DFT results

## clean W(110) vs. a-Si₃N₄, σ(NH₂) = 4.3 nm⁻², σ(NH) = 4.3 nm⁻², initial uptake of HfCl4 after the inhibitor 1,3-diisopropylimidazol-2-ylidene (100 Pa; a full layer wherever it stays), precursor pressure of 10 Pa
transition-state theory on rev-vdW-DF2//r2SCAN+rVV10 (no better than guessing on published processes) results
remark: this method missed its lab check on sticking probabilities; first steps on ideal surfaces, not a film's selectivity; one patch of a glass that a learned potential made; the slab has a lower form; this approach missed its lab check on selectivity; uptake on Si3N4 may be too high; uptake on W(110) may be too high
log10[uptake rate on W(110) / uptake rate on Si₃N₄] at 150 °C: 0.0
log10[uptake rate on W(110) / uptake rate on Si₃N₄] at 250 °C: 0.0
log10[uptake rate on W(110) / uptake rate on Si₃N₄] at 350 °C: -0.5